Compound & Symmetry & Case & Method & Remark & Result & experimental value \\
\hline
ordered CdS$_{0.8}$Se$_{0.2}$(1 0 0) surface & I$\bar{4}$ & 18.6 Å film & HSE06 hybrid DFT & - & ionization energy 6.4 eV & - \\
Co$_{3}$Pt$_{2}$Ni$_{4}$ & - & thin (100)-oriented layer, about 11 Å thick (on the ordered crystal's own axes), with Cu for the outermost Ni & r2SCAN meta-GGA & - & net moment 1.0 μB/atom & - \\
Pt$_{2}$PdSi$_{4}$(11$\bar{2}$0) surface & R$\bar{3}$m & 9.6 Å film & HISS & - & density of states within about 0.2 eV of the Fermi level 0.221 states/eV per atom & - \\
Ir3Ni5 & Cmmm & neutral Ir vacancy (next to 2 Ir and 10 Ni), 32-atom cell & HSE06 hybrid DFT & - & density of states within about 0.4 eV of the Fermi level 0.854 states/eV per atom & - \\
Ba$_{2}$PtSi(11$\bar{2}$0) surface & R3m & 4.3 Å film & HSE06 hybrid DFT & - & work function 2.5 eV & - \\
Ca$_{3}$Cu$_{3}$Ga$_{6}$Sn$_{2}$Si & C2 & - & DFT (PBEsol) & - & volume 19 Å³/atom & - \\
Ca$_{2}$CdO$_{3}$(10$\bar{1}$0) surface & P$\bar{3}$m1 & 8.8 Å film & DFT-LDA & doubtful: it includes the strain energy of another functional's geometry & surface energy 2.0 J/m2 & - \\
HgZn3Te4 & R3m & Bi substituting for Te (site 4 of 4), 1 in 16 & r2SCAN meta-GGA & doubtful: the moment doesn't fit the electron count, so bands are partly filled on this k-mesh & net spin moment of the cell 0.556 μB; largest spin moment on one atom 0.100 μB & - \\
hexagonal La2O3 & P-3m1 & Sc substituting for La, 1 in 18 & HSE06 hybrid DFT & - & calculated widest gap near the Fermi level 5.275 eV; calculated gap between filled and empty levels 5.275 eV & undoped La2O3 (P-3m1): band gap 6.0 eV (approximate) \\
La$_{4}$SnSb$_{2}$ & I$\bar{4}$2d & $\mathrm{Ge_{Sn}}$, 1 in 4 & r2SCAN meta-GGA & - & substitution energy 0.0 eV & - \\
V$_{2}$CrRh$_{5}$ & Amm2 & - & optB86b-vdW & not the ground state; doubtful: it includes the strain energy of another functional's geometry & energy of formation -0.3 eV/atom & - \\
AgAlO2 & I-42d & (110) surface, 10.5 Å film & r²SCAN+D3(BJ) & - & ionization energy 6.0 eV & - \\